Computed values

formula & symmetry & functional & elastic constant C46 [GPa] \\
\hline
Sc3AsSe2 & C2/m & DFT-r2SCAN & 20.3 \\